Computed values

When PdTiZr in No. 129 is calculated with EAM (force field) (remark: doubtful: it relaxed to a cell whose proportions differ from the given one's by over 8%; without LO-TO splitting), the top optical phonon is 237 cm⁻¹.
When HfSi2GeO8 in Cmmm is calculated with r2SCAN (remark: without LO-TO splitting), the top optical phonon is 909 cm⁻¹.
When GaPtPdTi in No. 216 (on the lattice of TiPdNiGa) is calculated with r2SCAN (remark: without LO-TO splitting), the top optical phonon is 251 cm⁻¹.
We ran HISS on Ca2Li2SeTeF2 in P4mm (remark: without LO-TO splitting) and found that its top optical phonon is 442 cm⁻¹.
When CaK2H3F in No. 71 (+0.5% biaxial strain in the (001) plane) is calculated with PET-MAD-S 1.6 (machine-learned potential) (remark: without LO-TO splitting), the top optical phonon is 1280 cm⁻¹.
We ran PBEsol on Sn3InAu2 in No. 115 (remark: without LO-TO splitting) and found that its top optical phonon is 148 cm⁻¹.
When SnCd2K2Te4 in No. 12 is calculated with PET-MAD-S 1.6 (machine-learned potential) (remark: without LO-TO splitting), the top optical phonon is 163 cm⁻¹.
We ran PET-OMat-S+D3(BJ) (machine-learned potential) on Zn5Cd2MgO8 in No. 156 (remark: without LO-TO splitting) and found that its top optical phonon is 582 cm⁻¹.